cubic ZrO2 (110) (distorted by relaxation)/cubic Al (110), which rearranged by r²SCAN+rVV10 (remark: an idealized interface; this method failed its lab check) => reciprocal of the frozen-ion interface capacitance per unit area -1.2 m²/F, frozen-ion interfacial contribution to the equivalent oxide thickness -0.4 Å
orthorhombic CaZrO3 (010)/tetragonal TiAl (110) by r²SCAN+rVV10 (remark: an idealized interface; this method failed its lab check) => reciprocal of the frozen-ion interface capacitance per unit area -2.1 m²/F, frozen-ion interfacial contribution to the equivalent oxide thickness -0.7 Å
Pca21 ZrO2(110) on Fm-3m CoSi2(110) by r²SCAN+rVV10 (remark: an idealized interface; this method failed its lab check) => reciprocal of the frozen-ion interface capacitance per unit area 0.8 m²/F, frozen-ion interfacial contribution to the equivalent oxide thickness 0.3 Å
tetragonal HfO2 (100) (distorted by relaxation)/cubic Au (110) by r²SCAN+rVV10 (remark: an idealized interface; this method failed its lab check) => reciprocal of the frozen-ion interface capacitance per unit area 2.5 m²/F, frozen-ion interfacial contribution to the equivalent oxide thickness 0.9 Å
HfO2 (010) [Pbca]/tetragonal WSi2 (001) by r²SCAN+rVV10 (remark: an idealized interface; this method failed its lab check) => reciprocal of the frozen-ion interface capacitance per unit area -0.8 m²/F, frozen-ion interfacial contribution to the equivalent oxide thickness -0.3 Å
epitaxial SrZrO3/Ge (001), with 4 added O atoms by r²SCAN+rVV10 (remark: an idealized interface; not checked against measurements) => reciprocal of the frozen-ion interface capacitance per unit area 7.7 m²/F, frozen-ion interfacial contribution to the equivalent oxide thickness 2.7 Å
Cmc21 Si2N2O(110) on Pnma NiSi(001) by r²SCAN+rVV10 (remark: an idealized interface; this method failed its lab check) => reciprocal of the frozen-ion interface capacitance per unit area 0.0 m²/F, frozen-ion interfacial contribution to the equivalent oxide thickness 0.0 Å
cubic SrF2 (111)/ML SnS2 by r²SCAN+rVV10 (remark: an idealized interface; this method failed its lab check) => reciprocal of the frozen-ion interface capacitance per unit area 9.5 m²/F, frozen-ion interfacial contribution to the equivalent oxide thickness 3.3 Å
hexagonal BN (0001)/W (111) [Im-3m] by r²SCAN+rVV10 (remark: an idealized interface; this method failed its lab check) => reciprocal of the frozen-ion interface capacitance per unit area -6.3 m²/F, frozen-ion interfacial contribution to the equivalent oxide thickness -2.2 Å
HfO2 (110) [Pca2_1]/cubic NiAl (110) by r²SCAN+rVV10 (remark: an idealized interface; this method failed its lab check) => reciprocal of the frozen-ion interface capacitance per unit area 0.1 m²/F, frozen-ion interfacial contribution to the equivalent oxide thickness 0.0 Å
tetragonal LaOF (001)/cubic Fe (100) by r²SCAN+rVV10 (remark: an idealized interface; this method failed its lab check) => reciprocal of the frozen-ion interface capacitance per unit area -0.8 m²/F, frozen-ion interfacial contribution to the equivalent oxide thickness -0.3 Å
P-3m1 Ca(OH)2(0001) on Fm-3m TiC(100) by r²SCAN+rVV10 (remark: an idealized interface; this method failed its lab check) => reciprocal of the frozen-ion interface capacitance per unit area 1.6 m²/F, frozen-ion interfacial contribution to the equivalent oxide thickness 0.6 Å
Pnma YAlO3(100) on Pm-3m RuAl(110) by r²SCAN+rVV10 (remark: an idealized interface; this method failed its lab check) => reciprocal of the frozen-ion interface capacitance per unit area -0.8 m²/F, frozen-ion interfacial contribution to the equivalent oxide thickness -0.3 Å
cubic HfO2 (111) (distorted by relaxation)/tetragonal Mo2N (001) by r²SCAN+rVV10 (remark: an idealized interface; this method failed its lab check) => reciprocal of the frozen-ion interface capacitance per unit area -0.4 m²/F, frozen-ion interfacial contribution to the equivalent oxide thickness -0.1 Å
F-43m BN(110) on Fm-3m TiN(100) by r²SCAN+rVV10 (remark: carriers leaked into the film; an idealized interface; this method failed its lab check) => reciprocal of the frozen-ion interface capacitance per unit area -0.9 m²/F, frozen-ion interfacial contribution to the equivalent oxide thickness -0.3 Å
trigonal Ca(OH)2 (0001)/ML MoS2 by r²SCAN+rVV10 (remark: an idealized interface; this method failed its lab check) => reciprocal of the frozen-ion interface capacitance per unit area 9.5 m²/F, frozen-ion interfacial contribution to the equivalent oxide thickness 3.3 Å
rhombohedral Al2O3 (0001)/cubic Ir (111) by r²SCAN+rVV10 (remark: an idealized interface; this method failed its lab check) => reciprocal of the frozen-ion interface capacitance per unit area -2.2 m²/F, frozen-ion interfacial contribution to the equivalent oxide thickness -0.8 Å
cubic ZrO2 (110)/W (110) [Im-3m] by r²SCAN+rVV10 (remark: an idealized interface; this method failed its lab check) => reciprocal of the frozen-ion interface capacitance per unit area -1.7 m²/F, frozen-ion interfacial contribution to the equivalent oxide thickness -0.6 Å
cubic MgO (100)/cubic TiC (100) by r²SCAN+rVV10 (remark: an idealized interface; this method failed its lab check) => reciprocal of the frozen-ion interface capacitance per unit area 1.4 m²/F, frozen-ion interfacial contribution to the equivalent oxide thickness 0.5 Å
cubic C (100)/hexagonal MoN (10-10) by r²SCAN+rVV10 (remark: an idealized interface; this method failed its lab check) => reciprocal of the frozen-ion interface capacitance per unit area -0.7 m²/F, frozen-ion interfacial contribution to the equivalent oxide thickness -0.3 Å
P41212 TeO2(110) on Fm-3m NiSi2(111) by r²SCAN+rVV10 (remark: an idealized interface; this method failed its lab check) => reciprocal of the frozen-ion interface capacitance per unit area 1.4 m²/F, frozen-ion interfacial contribution to the equivalent oxide thickness 0.5 Å
trigonal SiO2 (10-10)/cubic Al (111) by r²SCAN+rVV10 (remark: an idealized interface; this method failed its lab check) => reciprocal of the frozen-ion interface capacitance per unit area -1.5 m²/F, frozen-ion interfacial contribution to the equivalent oxide thickness -0.5 Å
P-1 HfZrO4(101) on Pm-3m NiAl(110) by r²SCAN+rVV10 (remark: an idealized interface; this method failed its lab check) => reciprocal of the frozen-ion interface capacitance per unit area 0.4 m²/F, frozen-ion interfacial contribution to the equivalent oxide thickness 0.1 Å
epitaxial BaTiO3/Si (001), with 6 added O atoms by r²SCAN+rVV10 (remark: carriers leaked into the film; an idealized interface; not checked against measurements) => reciprocal of the frozen-ion interface capacitance per unit area 14.7 m²/F, frozen-ion interfacial contribution to the equivalent oxide thickness 5.1 Å
orthorhombic YF3 (010)/cubic TaN (100) by r²SCAN+rVV10 (remark: an idealized interface; this method failed its lab check) => reciprocal of the frozen-ion interface capacitance per unit area 0.3 m²/F, frozen-ion interfacial contribution to the equivalent oxide thickness 0.1 Å